Calculated properties

niobium nickel selenide NbNi$_{3}$Se$_{5}$ (Pnma) by r2SCAN+rVV10 => largest atom-resolved magnetic moment 0.99 Bohr magnetons, magnetic polarization J 0.00 T, magnitude of the spin polarisation P at the Fermi energy 0.00 %
Zn$_{2}$Sb$_{2}$Te$_{5}$ (R-3m) by HSEsol => calculated VBM–CBM gap 0.84 eV
titanium ruthenium germanide Ti$_{4}$RuGe (Cmmm) by DFT-r2SCAN => average volume per atom 15.6 Å³/atom
TiRu3B2 (Pm) by DFT-r2SCAN (remark: the magnetic order is undecided) => largest atom-resolved magnetic moment 1.29 Bohr magnetons, magnitude of the spin polarisation P at the Fermi energy 8 %, energy gain of the FM state over the most stable alternative spin configuration 3 meV per magnetic atom
AgHg3Si2OF13 (R3m) by DFT-HSE06 => calculated VBM–CBM gap 1.87 eV
SnTe2 (P-3m1) by r2SCAN+rVV10 => average volume per atom 32.3 Å³/atom
iron copper germanide Fe$_{2}$CuGe (P4/mmm) by DFT-r2SCAN => ρ$_{calc}$ 8.34 g cm⁻³, decomposition energy ΔE$_{d}$ (compound minus competing phases) 33 meV atom⁻¹, E$_{coh}$ 4.29 eV per atom, density of states at the Fermi energy 0.44 per eV per atom
Ca2MgMn2O2N2 (I4/mmm) by DFT-r2SCAN => ρ$_{calc}$ 4.03 g cm⁻³, decomposition energy ΔE$_{d}$ (compound minus competing phases) 240 meV atom⁻¹, E$_{coh}$ 4.65 eV per atom
alpha-molybdenum disilicide (I4/mmm) by DFT-r2SCAN => bulk modulus B$_{0}$ 220 GPa; vs measured: bulk modulus 188.7 GPa (tetragonal, 298 K, about 95% dense, 5.966 g/cc)
yttrium iron cobalt boride Y$_{4}$Fe$_{3}$CoB$_{4}$ (P-42m), double counting: fixed, bands: pbesol, kelvin: 600 by PBEsol+DMFT at 600 K with a fixed double counting, paramagnetic => DMFT-calculated electronic gap of the paramagnet 0.0 eV, DMFT quasiparticle mass enhancement m*/m$_{b}$ 1.22, linear specific-heat coefficient γ (DMFT, per f.u.) 35.2 mJ/(mol K²), max. long-lived local moment m$_{z}$ (DMFT, PM phase) 0.32 Bohr magnetons, max. local √⟨m_z²⟩ (DMFT) 1.72 Bohr magnetons
ScKr2F7 (P4mm) by DFT-r2SCAN => E$_{f}$ -1.67 eV per atom
indium aluminum nitride In$_{4}$AlN$_{5}$ (P2$_{1}$) by DFT-r2SCAN => ρ$_{calc}$ 6.43 g cm⁻³, decomposition energy ΔE$_{d}$ (compound minus competing phases) 16 meV atom⁻¹, E$_{coh}$ 4.10 eV per atom
manganese iron fluoride Mn$_{2}$FeF$_{6}$ (P4$_{2}$/mnm) by a study of an altermagnet's splitting in HSE06 (with r2SCAN+U's k-mesh correction) (remark: from a coarse k-mesh) => mean altermagnetic spin-splitting energy calculated with the HSE06 hybrid functional 0.021 eV
aluminum orthoborate (AlBO$_{3}$) (C2/c) by DFT-HSE06 => calculated VBM–CBM gap 8.58 eV
barium mercury indium telluride BaHgIn$_{2}$Te$_{4}$ (P4/nbm) by r2SCAN+rVV10 => bulk modulus B$_{0}$ 27 GPa
monazite neodymium orthophosphate by a fit to the RPA's screening (on r2SCAN's bands) => range-separation parameter of the model dielectric function 1.43 Å⁻¹